Computed values

At the DFT-r2SCAN level, NbPt (space group Pmma) shows an electrons per atom (filled shells, Nb 4d) of 4.2, a band centre from the Fermi level (filled shells, Nb 4d) of -2.61 eV, an electrons per atom (filled shells, Pt 5d) of 8.8 and a band centre from the Fermi level (filled shells, Pt 5d) of -4.18 eV. According to r²SCAN + SOC, trigonal ZrMn₂Sr₃O₉ (space group P3̄m1, no. 164) has a magnetic anisotropy constant of -0.018 MJ/m³ and a magnetic anisotropy energy of -0.0099 meV per magnetic atom.